First-principles data

C6H14N8O4 in P21/c, #14 by HSE06 => calculated band-gap energy 4.25 eV
cesium zinc plutonium telluride (Cs2Zn2PuTe4) in C2/m, #12 by r2SCAN+rVV10 => magnetic moment on the plutonium atom 5.35 Bohr magnetons
La3Cu4Al4 in I-43m by r2SCAN => average La Bader charge 1.33 e, average Cu Bader charge -1.95 e, average Al Bader charge 0.96 e
silver copper ruthenium fluoride (AgCuRuF6) in P42nm, #102 by r2SCAN => net magnetization 0.00 Bohr magnetons per atom
C8H6N2O in P21/c by r2SCAN+rVV10 => cell volume per atom 9.9 Å³/atom
TiTeSe4 in Imma by r2SCAN+rVV10 => pressure coefficient of the band gap dE_g/dP -80.3 meV/GPa, calculated band gap volume deformation potential 3.00 eV, calculated logarithmic volume derivative of the minimum direct bandgap 2.82 eV, B 37.4 GPa
AgZn8Ga2 intermetallic in C2/m, #12 by r2SCAN => calculated band-gap energy 0.00 eV
Sc3Te2S2 in C2/m by r2SCAN => average atomic basin volume of scandium from Bader analysis 11.2 Å³, average atomic basin volume of tellurium from Bader analysis 38.9 Å³, average atomic basin volume of sulfur from Bader analysis 27.7 Å³
cesium rubidium barium iodide (Cs3Rb3BaI8) in R-3m, #166 by r2SCAN+rVV10 => calculated smallest direct gap 4.54 eV, calculated band-gap energy (incl. SOC) 4.23 eV
HfAuAl intermetallic in P-6m2, #187 by r2SCAN => density of states at the Fermi level with spin-orbit coupling 0.43 per eV per atom
Ca2Au3Al4Sn intermetallic in P-4m2, #115 by r2SCAN => g(EF) 0.38 per eV per atom
Cl2GeY2 in P-3m1, #164 by r2SCAN+rVV10 => shortest Y–Cl bond length 2.81 angstrom, shortest Y–Ge bond length 2.85 angstrom
strontium indium aluminum telluride (Sr2InAlTe5) in Cmc21, #36 by HSE06 => calculated band-gap energy 1.26 eV
FLaO4Se in C2/m, #12 by r2SCAN => b-axis electron effective mass 0.92 m_e, conduction-band effective mass along the [10−1] axis 3.7 m_e, effective electron mass at 19° to the [101] direction 4.6 m_e
Magnéli phase O11V6 by r2SCAN+U => compression modulus 198 GPa
lutetium cobalt germanide (Lu5Co4Ge10) in P4/mbm, #127 by r2SCAN => Fermi-level DOS projected onto Lu 5d orbitals (per eV per Lu atom) 0.42, Fermi-level DOS projected onto Lu 4f orbitals (per eV per Lu atom) 0.004, Fermi-level DOS projected onto Co 3d orbitals (per eV per Co atom) 0.78, Fermi-level DOS projected onto Ge 4s orbitals (per eV per Ge atom) 0.035, Fermi-level DOS projected onto Ge 4p orbitals (per eV per Ge atom) 0.22